Simulation summary

r2SCAN meta-GGA predicts that NiGe4 [P4/nbm] (remark: doubtful) has a formation energy per atom of 0.09 eV/atom.

MACE-MPA-0 (machine-learned potential) predicts that orthorhombic-II ZrO2 has a formation energy per atom of -3.43 eV/atom. Experiment gives ZrO2 (monoclinic, P21/c) a formation enthalpy of -1080 kJ/mol (298 K).

WC gives ordered Ta0.2Nb0.8Mn [P4/mmm] (remark: doubtful: it includes the strain energy of another functional's geometry) a formation energy per atom of -0.16 eV/atom.

MACE-MPA-0+D3(BJ) (machine-learned potential) predicts that ZnAl2Se4 [Fd-3m] has a formation energy per atom of -0.85 eV/atom.

MACE-MPA-0 (machine-learned potential) gives Cu5 Pt7 [Pmm2] a formation energy per atom of -0.13 eV/atom.

DFT (PBEsol) predicts that Sr2ScBiO6 [R-3] has a formation energy per atom of -2.52 eV/atom.

PET-OMAD-S+D3(BJ) (machine-learned potential) predicts that Al5 As5 In1 P1 [R3] has a formation energy per atom of -0.33 eV/atom.

rMS-RPBEl gives Co1 H6 La1 Sr1 [F-43m] (remark: doubtful: it includes the strain energy of another functional's geometry) a formation energy per atom of -0.41 eV/atom.

HSE06 hybrid DFT predicts that Hg1 Pb1 Se6 Sn4 [C2/m] (remark: doubtful: it includes the strain energy of another functional's geometry) has a formation energy per atom of -0.37 eV/atom.

DFT (PBEsol) gives In2Ga2S3Se3 [C2] a formation energy per atom of -0.50 eV/atom.

PET-OMat-S (machine-learned potential) predicts that Ba1 Mg1 N1 Sr1 Zn1 [Pmmm] has a formation energy per atom of -0.30 eV/atom.

rVV10 gives Se5 Ta1 Te1 Zr2 [Cm] a formation energy per atom of -1.01 eV/atom.

PET-OMat-S (machine-learned potential) predicts that Mn1 Mo1 V2 [Fm-3m] has a formation energy per atom of -0.17 eV/atom.

MACE-MPA-0 (machine-learned potential) gives Co4 Ge6 Ti1 [I-42m] a formation energy per atom of -0.25 eV/atom.

HSE06 hybrid DFT gives Cu1 Gd1 O4 Y1 [Cmcm] (remark: doubtful: it includes the strain energy of another functional's geometry) a formation energy per atom of -2.70 eV/atom.

BEEF-vdW gives a 2D sheet of S3 Sn2 [P2_1/m] (1L) a formation energy per atom of -0.36 eV/atom.